Calculated properties

We ran LAK on r2SCAN geometries on an In atom (with a share of the trapped electrons; neighbours O at 2.12, 2.14, 2.39 and 2.43 Å; nearest metal Ga at 2.64 Å; 1.92 Å from the defect) at an O vacancy (charge 0; the missing O was bonded to 1 In, 1 Ga and 2 Zn; nearest metals Ga at 1.5 Å, In at 1.9 Å, Zn at 2.4 Å, Zn at 2.5 Å and Zn at 3.6 Å) in low-density a-InGaZnO₄ model with ρ = 5.24 g·cm⁻³ (remark: such values missed their lab check, which had only other elements; a learned potential made the glass) and found that its indium-115 quadrupolar coupling C_Q is -373 MHz and its EFG asymmetry parameter η is 0.53.